Calculated properties

According to MACE-MPA-0+D3(BJ) (machine-learned potential), B2BaHfO6 (space group R-3) (remark: without LO-TO splitting) has a highest phonon wavenumber at q = 0 (without LO–TO splitting) of 1204 cm⁻¹.
At the DFT-PBEsol level, AgPo2Y (space group R-3m) (remark: without LO-TO splitting) shows a highest phonon wavenumber at q = 0 (without LO–TO splitting) of 146 cm⁻¹.
At the DFT-HSE06 level, AgLaPd4 (space group F-43m) (remark: without LO-TO splitting) shows a highest phonon wavenumber at q = 0 (without LO–TO splitting) of 262 cm⁻¹.
At the DFT (LDA) level, Ba2PdSe (space group R-3m) (remark: without LO-TO splitting) shows a highest phonon wavenumber at q = 0 (without LO–TO splitting) of 127 cm⁻¹.
At the PET-OMat-S+D3(BJ) (machine-learned potential) level, Al3Ga3Sb7Sc (space group R3m) (remark: without LO-TO splitting) shows a highest phonon wavenumber at q = 0 (without LO–TO splitting) of 329 cm⁻¹.
According to DFT-PBEsol, AlH5K2 (space group P4/mmm) (remark: without LO-TO splitting) has a highest phonon wavenumber at q = 0 (without LO–TO splitting) of 1507 cm⁻¹.
According to SevenNet-0 (machine-learned potential), AlCo7 (space group Fm-3m) (remark: without LO-TO splitting) has a highest phonon wavenumber at q = 0 (without LO–TO splitting) of 353 cm⁻¹.
At the SevenNet-l3i5 (machine-learned potential) level, CoLaPtSi2 (space group P4/nmm) (remark: without LO-TO splitting) shows a highest phonon wavenumber at q = 0 (without LO–TO splitting) of 320 cm⁻¹.